| Crystal | System | Functional | Remark | Result |
|---|---|---|---|---|
| a-SiO<sub>2</sub> surface, OH coverage 4.1 nm⁻² | etch step (*O)2Si(OH)2 + HF(g) → (*O)SiF(OH)2 + *OH (HF breaking the Si-O back bond, with a neighbouring group of the surface as the proton's relay), initial first coordination shell of one Si: four O neighbors at 1.60, 1.63, 1.64, 1.64 Å, in-plane cell area 1.45 nm² | HSE06-D3(BJ)//r2SCAN+rVV10 | r2SCAN+rVV10 missed its lab check on barriers; one patch of a glass that a learned potential made; one site of one small amorphous model; the surface is metastable, as it has a lower form | intrinsic activation energy (relative to the adsorbed reactant) 2.15 eV; transition state energy with respect to the separated reactants 1.58 eV; reverse activation barrier, E<sub>a</sub>,rev 2.08 eV |
| Al(Me-amd)(C<sub>2</sub>H<sub>5</sub>)<sub>2</sub> on NiAl(110), mixed Al/Ni termination | Me-amd: N,N'-dimethylacetamidinate | r2SCAN+rVV10//rev-vdW-DF2 | the same calculation in rev-vdW-DF2 missed its lab check on binding energies | free energy of adsorption with harmonic vibrational contributions at 200 °C and 10 Pa 0.11 eV; free energy of adsorption with harmonic vibrational contributions at 300 °C and 10 Pa 0.46 eV; free energy of adsorption with harmonic vibrational contributions at 400 °C and 10 Pa 0.81 eV |
| Au atom adsorbed on divacancy-defective free-standing graphene | transition state for permeation through the layer | r2SCAN+rVV10 | the spin state depends on the k-mesh | local magnetic moment on the Au atom from Hirshfeld partitioning 0.07 μ_B; spin moment of the whole cell (N↑ − N↓) 1 μ_B |
| Si<sub>2</sub>Cl<sub>6</sub> on clean Si(100)-p(2×2) with buckled dimers | molecularly adsorbed at 0.85 per nm² | r2SCAN+rVV10 | at best metastable, as a reacted form is lower in r2SCAN+rVV10 | shortest adsorbate Si–surface Si bond length 2.35 Å; shortest bond from adsorbate Cl to surface Si 2.24 Å; maximum adsorption-induced Si–Cl bond length change 0.304 Å; largest change in Si–Si bond distance upon adsorption 0.145 Å |
| amorphous Si3N4 with 4.3 NH2 and 4.3 NH per nm² | Hf(NO3)4 adsorbed, 1.16 nm² cell | transition-state theory on r2SCAN+rVV10 | not checked against measurements; one patch of a glass that a learned potential made; the slab has a lower form | Arrhenius activation energy E<sub>a</sub>,des for desorption of the intact molecule, T = 250 °C 1.76 eV; log10 of the attempt frequency for molecular desorption in s⁻¹ at 250 °C 19.7; log10 of the rate coefficient for molecular desorption in s⁻¹ at 150 °C -1.4; log10 of the rate coefficient for molecular desorption in s⁻¹ at 250 °C 2.7; log10 of the rate coefficient for molecular desorption in s⁻¹ at 350 °C 5.4; log10 of the rate coefficient for molecular desorption in s⁻¹ at 450 °C 7.3 |
| CH3CHO adsorbed on W(110) | - | rev-vdW-DF2 | this method missed its lab check on binding energies | free energy of adsorption with harmonic vibrational contributions at 200 °C and 10 Pa -0.88 eV; free energy of adsorption with harmonic vibrational contributions at 300 °C and 10 Pa -0.61 eV; free energy of adsorption with harmonic vibrational contributions at 400 °C and 10 Pa -0.33 eV |
| InGaZnO<sub>4</sub> in the amorphous phase | In atom (neighbours O at 2.09, 2.17, 2.19, 2.20 and 2.20 Å; nearest metal Zn at 2.89 Å; 2.5 Å from the defect) at an O vacancy (charge +2; the missing O was bonded to 2 In and 1 Ga; nearest metals Ga at 2.4 Å, In at 2.5 Å, In at 2.5 Å, Ga at 3.0 Å and Zn at 3.1 Å) | LAK on r2SCAN geometries | such values missed their lab check, which had only other elements; a learned potential made the glass | C_Q(¹¹⁵In) 269 MHz; EFG asymmetry parameter η 0.49 |
| unsupported 5-cation-layer HfO<sub>2</sub> (011) slab cleaved from the antipolar Pbca phase | Miller indices referred to a 10.0 × 5.2 × 5.0 Å cell, clean surface | r2SCAN on r2SCAN+rVV10 geometries | not checked against measurements | total energy of the corresponding bulk phase relative to the bulk m-phase (P21/c) 44.1 meV per cation |